crystal  case  theory  remark  result
SnS-structured monolayer PbSnSSe with Sn and Se uppermost and Pb and S lowermost  relaxed from a polar start  DFT-r2SCAN  not checked against measurements  valence band maximum with respect to the top-surface vacuum level -4.726 eV; conduction band minimum relative to the top vacuum level -3.273 eV
parallel bilayer of CdI2-type ZnBr2 on SnSe2 in AbC AbC stacking  sites lettered from the bottom, anions in capitals, strained to a common lattice  rev-vdW-DF2  not checked against measurements  valence band maximum with respect to the top-surface vacuum level -5.951 eV; conduction band minimum relative to the top vacuum level -5.277 eV
antiparallel bilayer of CdI2-structured ZnBr2 atop GaSe in the AbbA BaC stacking order  sites lettered from the bottom, anions in capitals, strained to a common lattice  r2SCAN+rVV10  not checked against measurements  E_VBM relative to the top-surface vacuum level, at k = Γ + 0.21(K − Γ) -5.969 eV; proportion of the valence-band-edge state localised in layer 1 from the bottom 96 %; proportion of the valence-band-edge state localised in layer 2 from the bottom 4 %; M-valley conduction band edge Ec relative to the vacuum level on the upper side -3.533 eV; fraction of the CBM state localized on layer 1 from the bottom 51 %; fraction of the CBM state localized on layer 2 from the bottom 49 %
SnS-structured monolayer SnGeSSe with Ge and Se uppermost and Sn and S lowermost  relaxed from a polar start  r2SCAN+rVV10  not checked against measurements  E_VBM − E_vac,above at k = 0.80·ΓX -5.113 eV; vacuum-aligned CBM at fractional position 0.81 along Γ→Y (top-side vacuum reference) -3.552 eV
bilayer of GaSe-type GaInS2 (S-Ga-In-S from the bottom) on GaSe-type GaInS2 (S-In-Ga-S from the bottom) in AbbA BaaB stacking  sites lettered from the bottom, anions in capitals  rev-vdW-DF2 with spin-orbit coupling  not checked against measurements  E_VBM relative to the top-surface vacuum level, at k = Γ + 0.17(K − Γ) -6.457 eV; proportion of the valence-band-edge state localised in layer 1 from the bottom 50 %; proportion of the valence-band-edge state localised in layer 2 from the bottom 50 %; conduction band minimum at Γ relative to the top vacuum level -4.997 eV; fraction of the CBM state localized on layer 1 from the bottom 50 %; fraction of the CBM state localized on layer 2 from the bottom 50 %
bilayer of GaSe-type GaInS2 (S-Ga-In-S from the bottom) on HfSe2 in AbC BaaB stacking  sites lettered from the bottom, anions in capitals, strained to a common lattice  rev-vdW-DF2 with spin-orbit coupling  not checked against measurements  VBM at Γ relative to the vacuum level above -5.872 eV; proportion of the valence-band-edge state localised in layer 1 from the bottom 100 %; proportion of the valence-band-edge state localised in layer 2 from the bottom 0.00 %; M-valley conduction band edge Ec relative to the vacuum level on the upper side -5.575 eV; fraction of the CBM state localized on layer 1 from the bottom 99 %; fraction of the CBM state localized on layer 2 from the bottom 1 %
monolayer HfSe2 on a polar monolayer of α-In2Se3-type Al2Se3  1×1 on 1×1 cells, the polar layer strained to fit, the polar layer's dipole away from HfSe2, which lies on its sixfold side  HSE06 on r2SCAN+rVV10 geometries  not checked against measurements  VBM at Γ relative to the vacuum level above -6.107 eV; proportion of the valence-band-edge state localised in layer 1 from the bottom 0.00 %; proportion of the valence-band-edge state localised in layer 2 from the bottom 100 %; M-valley conduction band edge Ec relative to the vacuum level on the upper side -4.862 eV; fraction of the CBM state localized on layer 1 from the bottom 12 %; fraction of the CBM state localized on layer 2 from the bottom 88 %
ZrSSe stacked AbC BaC on a ZrSe2 layer, its Se side down and S side up (Se-Zr-S)  sites lettered from the bottom, anions in capitals, strained to a common lattice  HSE06 on r2SCAN+rVV10 geometries  not checked against measurements  VBM at Γ relative to the vacuum level above -6.091 eV; proportion of the valence-band-edge state localised in layer 1 from the bottom 99 %; proportion of the valence-band-edge state localised in layer 2 from the bottom 1 %; M-valley conduction band edge Ec relative to the vacuum level on the upper side -5.014 eV; fraction of the CBM state localized on layer 1 from the bottom 98 %; fraction of the CBM state localized on layer 2 from the bottom 2 %